Simulation summary

We ran r2SCAN on Ga$_2$Se$_2$Te (space group I4$_1$md) (+0.75% biaxial strain in the (001) plane) and found that its energy relative to the unstrained cell is 0.528 meV/atom and its mean in-plane stress, positive in tension is 0.475 GPa.
When Rb$_2$CrCl$_2$Br$_2$ (space group I4/mmm) (spins ferromagnetic) is calculated with AM05 (remark: doubtful: it includes the strain energy of another functional's geometry), the energy of formation is -1.40 eV per atom.
When ReWCr$_{10}$ (space group P$\bar{1}$) (+1% biaxial strain in the (001) plane) is calculated with HSE06, the volume is 12.0 Å³ per atom.
When K$_4$Na$_2$SbBi (space group P$\bar{6}$m2) (-2.4% uniaxial strain along [1-100]) is calculated with PBE0, the computed smallest direct gap is 1.191 eV.
We ran PBEsol+U on La$_2$MnAlO$_6$ (space group R$\bar{3}$) and found that its density of states within about 0.2 eV of the Fermi level is 0.283 states/eV per atom, its spin polarisation near the Fermi level is 100 % and its largest spin moment on one atom is 3.973 μB.
We ran HSE06 on SrMg2NiF8 (space group P2/m) (remark: doubtful) and found that its mean electron mass is 3.77 electron masses.
When Au5PbGe (space group P4/mmm) is calculated with LDA, the volume is 18.9 Å³ per atom.
We ran CHGNet 0.3.0 (machine-learned potential) on Tl$_2$MgFCl$_3$ (space group Immm) and found that its lowest optical phonon at the zone centre (negative if imaginary) is -124.0 cm⁻¹.
When HfCo$_2$NiGe$_2$ (space group P$\bar{4}$m2) (on the lattice of HfPd2NiGe2) is calculated with PBEsol, the net moment is 0.19 μB per atom.
We ran r2SCAN on AsTaO4 (space group Cmc21) and found that its volume is 13.1 Å³ per atom.
When C$_8$H$_6$N$_2$O$_2$Se$_4$ (space group P$\bar{1}$) is calculated with rVV10 (remark: doubtful), the mean electron mass is 0.79 electron masses.
When Cd$_2$OSe (space group I$\bar{4}$2d) is calculated with HSE06, the computed band gap is 0.86 eV.
When ordered HfSe$_{1.75}$Te$_{0.25}$ (space group P3m1) (-4.5% biaxial strain in the (0001) plane) is calculated with r2SCAN+D3(BJ), the density of states within about 0.4 eV of the Fermi level is 0.153 states/eV per atom, the energy relative to the unstrained cell is 48.03 meV/atom and the mean in-plane stress, positive in tension is -6.946 GPa.
We ran PBEsol on ordered GeCdS$_{1.5}$Te$_{0.5}$ (space group Cm) and found that its energy of formation is -0.34 eV per atom.
We ran PET-MAD-S 1.6 (machine-learned potential) on Ni$_5$Si (space group P$\bar{6}$2m) and found that its volume is 10.4 Å³ per atom.
We ran HISS on Ti$_3$SbO$_2$ (space group P$\bar{3}$m1) (at 6 GPa) and found that its computed band gap is 0.00 eV.
We ran EV93 on CS$_2$ (space group Pbcn) (at 1 GPa) (remark: doubtful) and found that its hole mass (harmonic mean over directions) is 1.119 m_e.
When ScHfCoNi (space group F$\bar{4}$3m) (+1.12% shear strain between [001] and [110]) is calculated with HSE06, the computed band gap is 0.00 eV.
We ran r2SCAN on ZrSeS (space group P$\bar{4}$m2) (+0.5% uniaxial strain along [100]) and found that its volume is 25.3 Å³ per atom.
When In$_7$P$_4$As$_3$ (space group R3m) is calculated with HSE06, the computed band gap is 0.77 eV.
We ran MACE-MPA-0 (machine-learned potential) on ordered Sc$_2$MnFeSi$_{1.5}$Ge$_{0.5}$ (space group Pm) (+3% biaxial strain in the (010) plane) (remark: doubtful: it relaxed to a cell whose proportions differ from the given one's by over 8%) and found that its volume is 15.8 Å³ per atom.
We ran r2SCAN on V4MnMo3 (space group Im-3m) and found that its volume is 13.7 Å³ per atom.
When MgZnO2 (space group Cm) (-1.6% biaxial strain in the (001) plane) is calculated with PET-OMat-S (machine-learned potential), the energy relative to the unstrained cell is 3.578 meV/atom and the mean in-plane stress, positive in tension is -2.954 GPa.
We ran HSE06 on MnVSe$_3$ (space group P2$_1$/m) (+1.5% biaxial strain in the (001) plane) and found that its net moment is 0.00 μB per atom.
We ran r2SCAN+D3(BJ) on V$_2$Pt$_3$S$_5$Se$_5$ (space group P3m1) and found that its density of states within about 0.4 eV of the Fermi level is 0.374 states/eV per atom, its spin polarisation near the Fermi level is 70.27 % and its largest spin moment on one atom is 1.447 μB.
We ran r2SCAN on Co$_7$RhNi$_2$ (space group P3m1) and found that its volume is 11.1 Å³ per atom.
When In3NP2 (space group P3m1) (-0.8% biaxial strain in the (0001) plane) is calculated with PBEsol, the volume is 21.7 Å³ per atom.
We ran GW (G0W0 from PBE) on BaSnHf$_2$O$_6$ (space group Pmm2) and found that its computed band gap is 4.66 eV.
We ran rVV10 on C4H4Cl2HgN2O (space group P21/c) (at 4.5 GPa) and found that its mean electron mass is 1.46 electron masses.
We ran LDA on PtCo$_3$ (space group Imm2) (remark: without LO-TO splitting) and found that its top optical phonon is 308 cm⁻¹.
We ran DD-PBE0 on ordered AlAs$_{0.75}$Sb$_{0.25}$ (space group I2$_1$2$_1$2$_1$) and found that its computed band gap is 1.76 eV.
We ran PBEsol on Pd2Pt2Cu (space group Cmcm) (remark: without LO-TO splitting) and found that its top optical phonon is 236 cm⁻¹.